r2SCAN+rVV10 run on bare rutile GeO2(110), etch step *GeF + HF(g) → *GeF-F + H (on 1 O) (HF splitting its H-F bond; once the site has reacted with 1 HF), 1.07 nm² cell (remark: other bonds change too; sensitive to the slab's thickness; charges from the smooth valence density) finished: total Bader charge of the atoms that came from the gas (at the transition state) = -0.04 e
r2SCAN+rVV10 run on clean AlN(11-20) slab, reaction AsH3(g) → AsH2* + H* (dissociative adsorption; AsH2 goes to the Al atom and H to the N atom) at two bonded surface atoms (bare Al and bare N), 1.07 nm² cell (remark: charges from the smooth valence density) finished: total Bader charge of the atoms that came from the gas (at the transition state) = -0.21 e, total Bader charge of the atoms that came from the gas (with the products adsorbed) = -0.28 e